* ScCoRu (space group P4₁22, no. 91), neutral Co vacancy: r2SCAN change of the net moment by a vacancy -1.6 μB
* Ge (space group P2/m, no. 10): r²SCAN+rVV10 bulk modulus 71 GPa; vs experiment: Ge (phase not stated): bulk modulus 76.5 GPa (single crystal, 77.2 K, from single-crystal elastic constants)
* As₂O₅ (space group C2/c, no. 15): HSE06 theoretical band gap 4.0 eV
* CsLiBa₂La₄NF₁₅ (space group Cmmm, no. 65): r²SCAN+rVV10 shear modulus 37 GPa, Young's modulus 95 GPa
* (112̄0) YAgScGaO₅ surface (space group P31m, no. 157): r2SCAN (remark: may be polar) surface energy 1.1 J/m2
* Be2Ge2AsP3 (space group Pc): r2SCAN bulk modulus 86 GPa
* Zn₃In₃N₄ (space group R3m, no. 160): r2SCAN volume 16 Å³/atom
* Hf₂Cr₂C₃ (space group C2/m, no. 12): r2SCAN net magnetic moment 0.0 μB/atom
* KGe₃P₃ (space group C2/m, no. 12): r²SCAN+rVV10 density 3.50 g/cm³, energy above competing phases 27 meV/atom, cohesive energy 3.62 eV/atom
* GdSc₂₂CrTe₁₂Se₂₄ (space group Pm, no. 6): r²SCAN+rVV10 volume 27 Å³/atom
* BaSrTi2O6 (space group P4/mmm): r2SCAN net magnetic moment 0.0 μB/atom
* Ba₂Sr₃BiCuTi₅O₁₈ (space group P3, no. 143): r2SCAN formation energy -3.0 eV/atom
* ThOs₂P₂ (space group P3₂21, no. 154): r2SCAN net magnetic moment 0.0 μB/atom
* IrCuB (space group Fdd2, no. 43): r2SCAN formation energy -0.2 eV/atom
* (0 1 0) CsZn₄Al₅Te₁₂ surface (space group P1, no. 1): r²SCAN+rVV10 surface energy 0.4 J/m2
* RhPdAl₂ (space group Pmma, no. 51): r2SCAN volume 14 Å³/atom
* LiTa4C14S8 (space group P3): r²SCAN+rVV10 volume 14 Å³/atom
* Ca₂ZnN₂ (space group I4/mmm, no. 139): HSEsol net magnetic moment 0.0 μB/atom
* LiSrCdInSe4 (space group I-4): r2SCAN net magnetic moment 0.0 μB/atom
* (112̄0) InAlO₃ surface (space group P6₃mc, no. 186): r2SCAN surface energy 1.5 J/m2
* TlTaO3 (space group Fd-3m): r²SCAN+rVV10 density 9.59 g/cm³, cohesive energy 6.36 eV/atom
* Pd₅Cd (space group Cmmm, no. 65): r2SCAN formation energy -0.2 eV/atom
* MgRh₂IrGaGe (space group Pnma, no. 62): r2SCAN bulk modulus 184 GPa
* (0 0 1) IrCu₂Zn surface (space group C2/m, no. 12): r2SCAN surface energy 1.5 J/m2